DFT results

r2SCAN+rVV10 predicts that BiCdCl6Fr in P312 has an energy above the ground-state hull of 40 meV atom⁻¹, a density ρ of 3.86 g/cc and a formation energy with SOC of -1.489 eV atom⁻¹. r²SCAN predicts that Ag2Al2S6Sn in C2/m has an elastic modulus c46 of 3.5 GPa. r²SCAN predicts that N2TaY in Pnma has a colour parameter L* of 72, an a* (CIELAB colour) of 4, a yellowness (b*) of 10 and a CIE 1976 a,b chroma of 11. r²SCAN gives Al2MgTi in P4/mmm an atomic volume of 16.8 Å³/atom. r2SCAN + SOC gives Cd2K11Sb5 in P-1 a VB spin splitting of 0.00 meV, a valence-band spin-splitting coefficient α of 0.00 eV Å, a spin-splitting energy ΔE (CB) of 0.00 meV and a conduction band spin splitting parameter αc of 0.00 eV Å. r²SCAN predicts that Au2GaPd in Fmmm has a Pd–Ga nearest-neighbor distance of 2.51 Å and an Au–Ga nearest-neighbor distance of 2.63 Å. r2SCAN+rVV10 predicts that C24H34CoN2O10 in P-1 has an E_f of -0.41 eV atom⁻¹. r²SCAN gives Cu2InSn in Pmm2 a smallest copper–copper separation d_min of 2.64 Å, a Cu–Sn nearest-neighbor distance of 2.66 Å and a Cu–In nearest-neighbor distance of 2.73 Å. r2SCAN+U+rVV10 predicts that Cl9Rb3TlV2 in C2/m has a theoretical electronic band gap of 0.19 eV. r²SCAN predicts that La2Cu2Zn3 in C2/m has an E_f of -0.28 eV atom⁻¹. r²SCAN predicts that In3La3Ni2 in C2/m has an incompressibility of 60 GPa. r²SCAN gives LaYCo10 in Pmmm a number of electrons in occupied 5d states per La atom of 2.6, an occupied La 5d band center relative to the Fermi level of -2.83 eV, a number of electrons in occupied 4f states per La atom of 0.2, an occupied La 4f band center relative to the Fermi level of -1.85 eV, a number of electrons in occupied 4d states per Y atom of 2.3 and an occupied Y 4d band center relative to the Fermi level of -2.91 eV. r2SCAN shifted to the HSE06 gap gives cubic Pb2ScTaO6 in Fm-3m a long-wavelength index of refraction of 2.42, a high-frequency dielectric constant of 5.87, a RI at 589 nm of 2.52, a constringence of 19, an E_onset (direct absorption, α = 1/μm) of 3.67 eV and a theoretical absorption onset energy minus bandgap of 0.02 eV. Experiment gives Pb2ScTaO6 (perovskite) a refractive index of 2.589 (single crystal, at 457 nm, prism critical angle). r2SCAN+rVV10 gives ZnSb (zinc monoantimonide) in P-1 a bare intraband plasma frequency ħω_p of 1.73 eV, a minimum unscreened ħω_p over polarizations of 0.91 eV, a lowest plasmon frequency of 14.08 eV, a solar absorptivity of the opaque material of 54 %, a T_lum (film thickness 10 nm) of 25 % and a spectral width of the hyperbolic regime of 0.00 eV. r²SCAN predicts that Ba9In3N2 in P63/mmc has an atomic volume of 38.9 Å³/atom. r2SCAN+rVV10 shifted to the HSE06 gap predicts that S4SbV in C2/m has a long-wavelength index of refraction of 3.43, a high-frequency dielectric constant of 11.8, a RI at 589 nm of 3.24, a zero-frequency electronic birefringence Δn(0) of 1.013, a 589 nm birefringence of 0.926 and an E_onset (direct absorption, α = 1/μm) of 1.35 eV. r²SCAN gives AlLa4Zn in C2/m an elastic modulus c44 of 24.8 GPa, an elastic modulus c55 of 25.9 GPa, an elastic modulus c66 of 31.9 GPa, an elastic modulus c15 of -12.2 GPa, an elastic modulus c25 of -0.5 GPa and an elastic modulus c35 of 6.5 GPa. r²SCAN gives Cu2MoNi4 in Cmmm an ε″ (interband, 3 eV) of 14 and an ε″ (interband, 5 eV) of 7.3. r²SCAN gives SrIr2Zn3 in P6/mmm a bare intraband plasma frequency ħω_p of 4.33 eV, a minimum unscreened ħω_p over polarizations of 2.52 eV, a lowest plasmon frequency of 13.01 eV, a plasmonic quality factor −ε1/ε2 at 633 nm of 0.48, a solar absorptivity of the opaque material of 38 % and a T_lum (film thickness 10 nm) of 34 %. r²SCAN gives BiS2Ti in R-3m a number of electrons in occupied 6s states per Bi atom of 1.9, an occupied Bi 6s band center relative to the Fermi level of -11.00 eV, a number of electrons in occupied 6p states per Bi atom of 2.8, an occupied Bi 6p band center relative to the Fermi level of -3.20 eV, a number of electrons in occupied 3d states per Ti atom of 2.8 and an occupied Ti 3d band center relative to the Fermi level of -3.21 eV. r²SCAN predicts that CuRh2Sn2 in Pmma has an elastic modulus c11 of 253 GPa, an elastic modulus c12 of 102 GPa, an elastic modulus c13 of 102 GPa, an elastic modulus c22 of 233 GPa, an elastic modulus c23 of 121 GPa and an elastic modulus c33 of 269 GPa. r2SCAN+rVV10 gives C28H28Cu2I2N6S2 in P-1 a magnitude of the S quadrupole coupling constant of 34.5 MHz, a max. NQR freq. (S) of 19.4 MHz, a principal component of the electric field gradient at the iodine site of 33.9 ×10²¹ V/m², a quadrupole asymmetry parameter for iodine of 0.55, a magnitude of the I quadrupole coupling constant of 564 MHz and a max. NQR freq. (I) of 161 MHz. r²SCAN gives CoZn6 in Cmmm a Fermi-level DOS projected onto Co 3d orbitals (per eV per Co atom) of 0.88 and a Fermi-level DOS projected onto Zn 3d orbitals (per eV per Zn atom) of 0.007. r²SCAN gives AuInMnPd in F-43m an average partial charge on manganese by Bader partitioning of 0.92 e, an average partial charge on palladium by Bader partitioning of -0.65 e, an average partial charge on gold by Bader partitioning of -0.95 e and an average partial charge on indium by Bader partitioning of 0.67 e.